Simulation summary

Compound, Case, Method, Remark, Si-N bond length (min) [Å], Distance from Si to its farthest bonded N neighbor [Å], d(Si–C_ads) [Å]
bare β-Si3N4 (0001) surface, "surface Si atom (bonded to 3 N, and to C of the adsorbate; 0.2 Å below the adsorbate-free surface's top heavy atom; one of 2 alike) beside reacted SiH3(NiPr2) (split into C6H14NSi (on N and Si), H (on Si) and 2 × H (on N)), coverage 0.67 per nm²", r2SCAN+rVV10, "the surface is metastable, as it has a lower form; other products may be lower", 1.74, 1.80, 1.89